Calculated properties

Within r2SCAN+rVV10, FeIn2Se3S in #1 is found to have a largest local moment of 2.91 μB, a volume magnetization μ0M of 0.00 T and an energy gain of the FM state over the most stable alternative spin configuration of -360 meV per magnetic atom.
Cu7NiAl8S16 in #115 was studied in DFT (PBEsol) (remark: the magnetic order is undecided), where its largest local moment equals 0.76 μB, its volume magnetization μ0M equals 0.02 T, its modulus of the electron spin polarization P(EF) equals 75 % and its energy gain of the FM state over the most stable alternative spin configuration equals 0.0 meV per magnetic atom.
Ta5B3 in #140 was studied in r2SCAN meta-GGA, where its largest local moment equals 0.15 μB, its volume magnetization μ0M equals 0.00 T, its modulus of the electron spin polarization P(EF) equals 0.00 % and its energy gain of the FM state over the most stable alternative spin configuration equals -5 meV per magnetic atom.
Th2CoNi9 in Immm was studied in r2SCAN meta-GGA, where its largest local moment equals 1.67 μB, its volume magnetization μ0M equals 0.27 T, its modulus of the electron spin polarization P(EF) equals 48 % and its energy gain of the FM state over the most stable alternative spin configuration equals 88 meV per magnetic atom.
Ru2WO7 in #4 was studied in r2SCAN+rVV10, where its largest local moment equals 0.91 μB and its volume magnetization μ0M equals 0.00 T.
Within r2SCAN+rVV10, La(TeO2)(SO4) in #113 (remark: the magnetic order is undecided) is found to have a largest local moment of 0.13 μB and a volume magnetization μ0M of 0.08 T.
Within r2SCAN meta-GGA, ScRuMoO6 in Pmmn (remark: the magnetic order is undecided) is found to have a largest local moment of 0.76 μB, a volume magnetization μ0M of 0.12 T, a modulus of the electron spin polarization P(EF) of 87 % and an energy gain of the FM state over the most stable alternative spin configuration of 1 meV per magnetic atom.
Within r2SCAN meta-GGA, Ti5Cu8Ga3 in #47 (remark: the magnetic order is undecided) is found to have a largest local moment of 0.91 μB, a volume magnetization μ0M of 0.11 T, a modulus of the electron spin polarization P(EF) of 23 % and an energy gain of the FM state over the most stable alternative spin configuration of 2 meV per magnetic atom.
Within r2SCAN meta-GGA, Co2Pd7Te6 in #5 is found to have a largest local moment of 1.64 μB and an energy gain of the FM state over the most stable alternative spin configuration of -16 meV per magnetic atom.
MnSnO4 in I41md was studied in r2SCAN+U, where its largest local moment equals 2.62 μB, its volume magnetization μ0M equals 0.00 T and its energy gain of the FM state over the most stable alternative spin configuration equals -7 meV per magnetic atom.
MnGeTe3 in #148 was studied in r2SCAN meta-GGA, where its largest local moment equals 4.18 μB, its volume magnetization μ0M equals 0.31 T, its modulus of the electron spin polarization P(EF) equals 100 % and its energy gain of the FM state over the most stable alternative spin configuration equals 37 meV per magnetic atom.
Mn2WO7 in #14 was studied in r2SCAN+U+rVV10, where its largest local moment equals 2.54 μB, its volume magnetization μ0M equals 0.00 T and its energy gain of the FM state over the most stable alternative spin configuration equals -10 meV per magnetic atom.
Within DFT (PBEsol), CrFe5C3 in #10 is found to have a largest local moment of 1.52 μB, a volume magnetization μ0M of 1.16 T, a modulus of the electron spin polarization P(EF) of 29 % and an energy gain of the FM state over the most stable alternative spin configuration of 39 meV per magnetic atom.
FeCoRhSbAs4 in Cc was studied in r2SCAN+rVV10, where its largest local moment equals 2.38 μB, its volume magnetization μ0M equals 0.00 T, its modulus of the electron spin polarization P(EF) equals 0.00 % and its energy gain of the FM state over the most stable alternative spin configuration equals -60 meV per magnetic atom.
As measured, CoPd (phase not stated) has an ordered moment of 1.97 μB (for Co, neutron diffraction) and a saturation moment per atom of 1.16 μB. Within r2SCAN meta-GGA, CoPd in P4/mmm is found to have a largest local moment of 2.17 μB, a volume magnetization μ0M of 1.06 T, a modulus of the electron spin polarization P(EF) of 64 % and an energy gain of the FM state over the most stable alternative spin configuration of 72 meV per magnetic atom.
Within r2SCAN+rVV10, CuNiCoSnS4 in #113 is found to have a largest local moment of 2.07 μB, a volume magnetization μ0M of 0.00 T, a modulus of the electron spin polarization P(EF) of 0.00 % and an energy gain of the FM state over the most stable alternative spin configuration of -38 meV per magnetic atom.